## CuPd4 [I4/mmm, #139]
DFT-r2SCAN results
remark: the magnetic order is undecided
site magnetic moment (max.): 0.35 Bohr magnetons
net magnetization: 0.18 T
abs((N_↑ − N_↓)/(N_↑ + N_↓)) at E_F: 63 %
energy of the lowest non-ferromagnetic order relative to the ferromagnetic state: 1 meV per magnetic atom

## Ti3N2 [Immm, #71], (001) facet
the study of adsorption in HSE06 (starting from r²SCAN's structures) results
oxygen adsorption energy calculated with the HSE06 hybrid functional: -2.892 eV

## SnZr3O8 [P2, #3]
DFT-r2SCAN results
mean atomic volume: 12 A^3/atom

## eta-carbide-type Cu2Ti4O
DFT-r2SCAN results
crystallographic density D_x: 6.02 g/cm^3
E_hull (compound itself excluded from the hull): -38 meV per atom
crystal binding energy relative to isolated atoms: 5.15 eV/atom
Fermi-level density of states: 0.56 per eV per atom

## monocalcium gallate [Pna2_1, #33]
r²SCAN+U, scaled to measurement results
r2SCAN+U-derived photon energy of Mn(II) emission: 2.16 eV

## Gd3Al5O12 garnet, interstitial Na atom
DFT-r2SCAN results
intercalation voltage for one added Na atom: -4.47 V
effective volume of one added sodium atom: 17.5 Å3
change in total magnetic moment of the cell on adding one Na atom: 1 Bohr magnetons

## ordered BiAl2Se3.875S0.125 [P1, #1]
HSEsol results
calculated band gap including spin-orbit coupling: 2.12 eV
crystallographic density D_x: 5.11 g/cm^3
E_hull (compound itself excluded from the hull): 2 meV per atom

## RbBiO2 [C2/c]
r²SCAN+rVV10 results
shear elastic modulus: 17 GPa
Young's modulus: 44 GPa